When the Ga_{i}^{0} defect in GaN (36-site supercell) is calculated with PBE+D3(BJ), the total spin magnetic moment of the cell is 0.923 μB and the highest spin moment of any atom is 0.285 μB.
Measurements on TiO2 (rutile, P42/mnm) find an electron affinity of 3.9 eV (approximate). When the (110) facet of rutile TiO2 (9.6 Å slab) is calculated with PW91, the conduction band minimum below the vacuum level is 5.80 eV.
We ran HSE06@PBE on eitelite MgNa2C2O6 and found that its theoretical E_g is 6.55 eV.
When monoclinic MoWTa2S8 (space group Cm) is calculated with DFT-HSE06, the theoretical E_g is 0.00 eV.
When the In_{Si} defect (site 2 of 2) in orthorhombic SiC (space group Cmc21) (biaxial ε_∥ = +2% on (11-20), 25% In) is calculated with DFT-PBE (remark: doubtful), the total spin magnetic moment of the cell is 0.163 μB and the highest spin moment of any atom is 0.072 μB.
When rhombohedral NbTaNa2O6 (space group R3) is calculated with DFT-r2SCAN (remark: doubtful: it includes the strain energy of another functional's geometry), the heat of formation is -2.86 eV/atom.
We ran HSEsol on the Al_{Pb} defect (3-fold site) in trigonal ZnPbSSe (space group P3m1) (12.5% Al doping) and found that its theoretical max. energy gap near E_F is 0.442 eV and its theoretical highest occupied to lowest unoccupied eigenvalue gap is 0.000 eV.
When the Ge_{Sb} defect in rhombohedral Ag3SbSe3 (space group R3c) (1 out of 4) is calculated with DFT-PBE, the unit-cell edge length a is 11.36 angstrom, the lattice constant c is 9.563 angstrom, the mean distance between the dopant and its 3 nearest neighbours is 2.557 angstrom and the atomic volume change ΔΩ/Ω_0 is -2.090 %.
When a freestanding sheet of trigonal MoSeTe (space group P3m1) (2 ML) is calculated with rev-vdW-DF2 (remark: doubtful), the directionally averaged hole effective mass (harmonic mean) is 1.777 m_0.
When monoclinic TiZr2HfSi4 (space group Pm) is calculated with DFT (LDA), the average DOS within approximately ±0.4 eV of the Fermi level is 0.358 states/eV per atom.
In experiments on RbF (Fm-3m), a = 5.64 Å (298 K) and the density is 3.844 g/cm³ (NaCl structure, 298 K, X-ray density, X-ray diffraction). When B1 RbF is calculated with DFT-PBEsol, the unit-cell edge length a is 5.610 angstrom, the volumetric mass density is 3.930 g/cc, the average nearest-neighbour interatomic distance is 2.805 angstrom and the shortest interatomic contact is 2.805 angstrom.
We ran r²SCAN+D4 on a (101)-oriented slab of Zn2BaAs2 (film thickness ~8 Å, plane indexed on the ordered lattice) and found that its IP is 4.66 eV.
We ran DFT-PBE on the (11-20) facet of rhombohedral CdSiN2 (space group R3m) (7.9 Å slab) and found that its conduction band minimum below the vacuum level is 4.64 eV.
When Ga3AlP3Sb (space group Pmm2) is calculated with DFT-r2SCAN (remark: doubtful), the CBM effective mass is 0.19 m_0.
We ran PBE+D3 on monoclinic SnGeSe4 (space group P2/m) (remark: doubtful) and found that its average DOS within approximately ±0.2 eV of the Fermi level is 0.136 states/eV per atom.
Measurements on Au (Fm-3m) find a mean surface energy of 1.37 J/m² (measurement temperature uncertain). We ran PBEsol+D3 on the (111) facet of Au (11.8 Å slab) (remark: doubtful: it includes the strain energy of another functional's geometry) and found that its surface energy per unit area is 1.96 J/m2.